1. Zr2RuGa3 (P63/mmc): r²SCAN net magnetic moment μ 0.12 Bohr magnetons per atom
2. Sr4HfO6 (R-3c): r²SCAN bulk modulus K 97 GPa
3. (1 2 1)-oriented NiZn4 surface (I4/m), no spin: r²SCAN specific surface energy 1.05 J m⁻²
4. (1 0 0)-oriented LiGaGe2Te6 surface (Cc): r²SCAN specific surface energy 0.23 J m⁻²
5. IrTe2 (P-3m1): rev-vdW-DF2 calculated density 10.08 g cm⁻³, decomposition energy ΔEd (compound minus competing phases) 25 meV per atom, Fermi-level density of states 0.61 per eV per atom; vs expt.: density 10.3 g/cm³ (X-ray density)
6. BaY2NiO5 (Immm): Boltzmann equation in the hybrid HSE06 (remark: without scattering by spins) maximum-to-minimum directional phonon thermal conductivity ratio at 300 K from HSE06 1.53, smallest principal value of the lattice thermal conductivity tensor at 300 K (HSE06) 2.33 W/(m·K), HSE06-BTE ⟨κl⟩ at 300 K 2.91 W/(m·K)
7. YSi3 (I4/mmm): r²SCAN formation energy -0.32 eV atom⁻¹
8. SnO (Cmcm), (010) surface: r²SCAN+rVV10 specific surface energy 0.15 J m⁻²
9. CuGeAsSe (R3m): Boltzmann equation in the hybrid HSE06 (remark: without scattering by electrons; metallic, and in good metals electrons carry most of the heat; the lattice part leaves out scattering by electrons, so may be too high) κph anisotropy ratio (max/min, 300 K, HSE06-BTE) 1.37, κL along the lowest-κ direction at 300 K (HSE06, BTE) 9.54 W/(m·K), κl,avg (HSE06, T = 300 K) 11.9 W/(m·K)
10. Zr5In4 (P63/mcm), wavelength: 1550, thickness: 10: GGA-PBEsol b* color value (+ yellow, − blue) -1, chroma √(a*² + b*²) 3, planar-surface αs 44 %, visible light transmittance of a film 10 nm thick 27 %, hyperbolic window width ΔE 0.00 eV, reflectance difference between polarizations at 1550 nm 5 points
11. anti-K2NiF4-type Ca4Sb2O: r²SCAN calculated band gap Eg 1.27 eV
12. Nb6InSb (Pm-3): r²SCAN volume 18.6 Å³ per atom
13. (10-10)-oriented Zn2TiON2 surface (P63mc): r²SCAN specific surface energy 1.53 J m⁻²
14. TiTaMo (C2/m): r²SCAN formation energy -0.13 eV atom⁻¹
15. (11-23)-oriented Sc2Fe3Al surface (R-3m): r²SCAN specific surface energy 1.85 J m⁻²
16. CoSn(PO4)2 (C2/m): r²SCAN+U volume 11.5 Å³ per atom
17. Mn2GaPaO6 (R3): r²SCAN (remark: without LO-TO splitting) highest optical phonon frequency at Γ 628 1/cm
18. CaScPd2 (P4/mmm): r²SCAN absolute ratio of negative- to positive-Grüneisen mode contributions to thermal expansion at 300 K, calculated with r²SCAN 0.00 %, r2SCAN full-QHA average linear CTE at 300 K 17.1 ppm/K
19. ordered Mg0.25Hg0.25Zn0.5S (I-42m): r²SCAN volume 21.8 Å³ per atom
20. NaCl-type cadmium monosulfide: Boltzmann equation in r²SCAN+rVV10 mean ratio of phonon line width to phonon frequency at 300 K (DFT-BTE, r2SCAN) 9.76 %
21. MgGa2SnN4 (Pmn21): r²SCAN, of the electrons alone, at long wavelengths double refraction 0.043, refractive index 2.363
22. Ag2CuTaTe4 (P-42m): r²SCAN+rVV10 formation energy -0.25 eV atom⁻¹
23. ZnIn2SnP4 (I-4), temperature: 600, bands: hse06, carriers: electrons, doping: 19: strained cells' levels (r²SCAN, without spin-orbit coupling) conduction-band deformation potential 6.2 eV
24. ordered Mg0.25Cd0.75S (P-43m): r²SCAN+rVV10, Reuss's bound at 300 K Reuss bulk modulus at 300 K from dispersion-corrected r2SCAN 61.2 GPa